{"compound": "monoclinic ZrO2", "space_group": "P21/c", "system": "Ti on Zr's site next to interstitial F, charge -2, spin 1/2, about C1 symmetry, nucleus: Zr with 7 O at 2.08 to 2.25 Å, 3.39 Å from the atom with the most spin", "method": "HSE06", "remark": "not checked against measurements", "quadrupole coupling eQVzz/h of ⁹¹Zr [MHz]": -23.5, "field-gradient asymmetry η": 0.25}